{"formula": "orthorhombic ordered InI0.5Br0.5", "sg": "Amm2", "case": "1 + 1 superlattice", "xc": "DFT-PBE", "electron effective mass m* [mₑ]": 0.23}
{"formula": "Bi2SeTe2", "case": "freestanding sheet, two layers, parallel, Te over Te", "xc": "HSE06@PBE", "calculated minimum direct band gap [eV]": 0.989}
{"formula": "RbAgY2F8", "sg": "P21/m", "case": "2 + 2 superlattice", "xc": "SevenNet-l3i5+D3(BJ) (machine-learned potential)", "G_VRH [GPa]": 22.29, "aggregate Young's modulus Y (VRH) [GPa]": 59.52}
{"formula": "monoclinic SrPbBiTaO6", "sg": "Cm", "case": "1 + 1 superlattice", "xc": "MACE-MPA-0 (machine-learned potential)", "maximum zone-centre phonon frequency ω_max of the modelled cell [cm^-1]": 768.4}
{"formula": "cubic Hf4H7O", "sg": "P-43m", "xc": "DFT-PBE", "density of electronic states g(E) within roughly 0.4 eV on either side of the Fermi level [states/eV per atom]": 0.290}
{"formula": "tetragonal ordered Rb0.5K0.5Cl", "sg": "P4/mmm", "case": "1 + 1 superlattice", "xc": "DFT-PBE", "incompressibility [GPa]": 18, "experimental value": "Rb0.5K0.5Cl (alloy, rock salt, Fm-3m): bulk modulus 16.9 GPa (300 K, adiabatic, from single-crystal constants, resonance)"}
{"formula": "hexagonal MnAs", "sg": "P6_3/mmc", "xc": "DFT-PBEsol", "total magnetic moment per atom [μ_B/atom]": 1.23, "experimental value": "saturation moment per atom 1.7 μB (NiAs type, extrapolated to 0 K, magnetization)"}
{"formula": "orthorhombic ordered Mo0.5W0.5B4", "sg": "Pmmn", "case": "2 + 2 superlattice", "xc": "DFT-PBEsol", "formation energy from the elements [eV per atom]": -0.19}
{"formula": "AgPtCuAl", "sg": "P4/mmm", "case": "2 + 2 superlattice", "xc": "PET-OMAD-S (machine-learned potential)", "formation energy from the elements [eV per atom]": -0.39}
{"formula": "tetragonal NiIr", "sg": "P4/mmm", "case": "1 + 1 superlattice", "xc": "rSCAN", "ρλ figure of merit for c-axis transport [10⁻¹⁶ Ω m²]": 5.454}
{"formula": "MoSe2", "case": "freestanding sheet, two layers, turned 180°, Se over a hollow", "xc": "GLLB-SC", "calculated minimum direct band gap [eV]": 2.008}
{"formula": "trigonal Pd3CoSeSTe2", "sg": "P3m1", "case": "1 + 1 superlattice", "xc": "DFT-PBE", "density of electronic states g(E) within roughly 0.4 eV on either side of the Fermi level [states/eV per atom]": 0.695}
{"formula": "orthorhombic ordered Ta0.5Nb0.5WMo", "sg": "Amm2", "case": "1 + 1 superlattice", "xc": "DFT (LDA)", "density of electronic states g(E) within roughly 0.4 eV on either side of the Fermi level [states/eV per atom]": 0.501}
{"formula": "trigonal ordered Mo0.5W0.5Se1.5Te0.5", "sg": "P3m1", "case": "2 + 2 superlattice", "xc": "PET-OMat-S+D3(BJ) (machine-learned potential)", "cell volume per atom [A^3/atom]": 20.9}
{"formula": "orthorhombic TaSbNb2C2S2", "sg": "Pmm2", "case": "1 + 1 superlattice", "xc": "DFT-r2SCAN", "density of electronic states g(E) within roughly 0.4 eV on either side of the Fermi level [states/eV per atom]": 0.266}
{"formula": "CdSiSeTe2", "case": "freestanding sheet, two layers, turned 180°, Te over Se", "xc": "rev-vdW-DF2", "lattice parameter a [Å]": 3.820, "nearest-neighbor distance averaged over all atoms [Å]": 2.779, "thickness excluding van der Waals radii [Å]": 17.25, "center-to-center interlayer distance [Å]": 10.36}
{"formula": "monoclinic MnFeCoNi2", "sg": "Pc", "case": "2 + 2 superlattice", "xc": "RPBE", "calculated E_g [eV]": 0.00}
{"formula": "WSTe", "case": "freestanding sheet, two layers, parallel, S over Te", "xc": "DFT-HSE06", "calculated minimum direct band gap [eV]": 1.017}
{"formula": "Pd2GeSi", "sg": "Pmc21", "xc": "DFT-r2SCAN", "remark": "doubtful: it includes the strain energy of another functional's geometry", "formation energy from the elements [eV per atom]": -0.45}
{"formula": "AlGaSb2", "sg": "C222", "xc": "DFT-PBEsol", "cell volume per atom [A^3/atom]": 22.8}
{"formula": "YAl2Si2", "sg": "P-3m1", "xc": "DFT-PBE", "formation energy from the elements [eV per atom]": -0.39}
{"formula": "VTe2", "case": "freestanding sheet, two layers, turned 180°, Te over Te", "xc": "PBE+D3(BJ)", "lattice parameter a [Å]": 3.509, "nearest-neighbor distance averaged over all atoms [Å]": 2.678, "thickness excluding van der Waals radii [Å]": 10.89, "center-to-center interlayer distance [Å]": 7.375}
{"formula": "trigonal ordered Ba0.5Sr0.5Mg2Bi2", "sg": "P-3m1", "case": "1 + 1 superlattice", "xc": "HSE06@PBE", "calculated E_g [eV]": 1.00}
{"formula": "Sn4SSe2Te", "sg": "Pmmm", "xc": "DFT (LDA)", "cell volume per atom [A^3/atom]": 26.2}
{"formula": "trigonal ordered MoS1.5Se0.5", "sg": "P3m1", "xc": "PBE+D3(BJ)", "cell volume per atom [A^3/atom]": 17.8}
{"formula": "HfGeSi4C6", "sg": "P3m1", "case": "1 + 1 superlattice", "xc": "PET-OMat-S (machine-learned potential)", "cell volume per atom [A^3/atom]": 11.7}
{"formula": "trigonal ordered Cd0.75Hg0.25Se0.25S0.25Te0.5", "sg": "P3m1", "case": "2 + 2 superlattice", "xc": "DFT (LDA)", "formation energy from the elements [eV per atom]": -0.38}
{"formula": "trigonal Al2NP", "sg": "P3m1", "xc": "PET-MAD-S 1.6 (machine-learned potential)", "incompressibility [GPa]": 123}
{"formula": "bcc Fe", "sg": "Im-3m", "xc": "DFT-PBEsol", "ρ [g/cm³]": 8.583, "nearest-neighbor distance averaged over all atoms [Å]": 2.412, "lattice parameter a [Å]": 2.785, "mean separation ⟨d⟩ between iron and its 8 closest neighbors [Å]": 2.412, "experimental value": "density 7.9 g/cm³ (99.95% pure), a = 2.932 Å (bcc, high-temperature, above 1394 C)"}
{"formula": "orthorhombic FeMoCo3Pt3", "sg": "Pmm2", "case": "2 + 2 superlattice", "xc": "DFT-PBE", "formation energy from the elements [eV per atom]": -0.12}
{"formula": "Co2PdPtNi2", "sg": "P3m1", "case": "1 + 1 superlattice", "xc": "EAM (force field)", "incompressibility [GPa]": 174}
{"formula": "orthorhombic ordered Zn0.5Cd0.5TiCSe", "sg": "Pmm2", "case": "2 + 2 superlattice", "xc": "DFT (LDA)", "calculated E_g [eV]": 0.00}